Computed values

## Cs₂RbScF₆(110) (Fm3̄m), 6.6 Å film
HSE06 results
ionization potential: 8.24 eV

## B2 NiAl (Pm-3m), Hf substituting for Al, 6.25% Hf
r2SCAN results
lattice constant a: 2.887 Å
mean distance from the doped site to its 8 nearest neighbours: 2.552 Å
change in volume per atom: 2.482 %

## ordered Rb₀.₅Li₀.₅Br (Immm)
vdW-DF3-opt2 results
electron effective mass: 0.37 m_e

## vanadyl difluoride (VOF₂) (Pnn2), point defect Mn_V, 1 in 8
OFR2 results
net spin moment of the cell: 10 μB
largest spin moment on one atom: 3.573 μB

## T′-lanthanum cuprate, point defect Br_O (6-fold site), 1 in 20
r2SCAN results
density of states within about 0.4 eV of the Fermi level: 0.098 states/eV per atom

## Rh2PtIn (I4/mmm), (100) surface, 6.0 Å film
PET-OMAD-S (machine-learned potential) results
surface energy: 1.78 J/m2

## Ga₂SSe₂ (I4₁md), point defect S_Se (q = 0), 50-atom cell, from the pure elements
PET-MAD-S 1.6+D3(BJ) (machine-learned potential) results
formation energy: -0.36 eV

## LaCu2F6 (C2/m), (010) surface, 6.1 Å film
PBEsol results
work function: 5.24 eV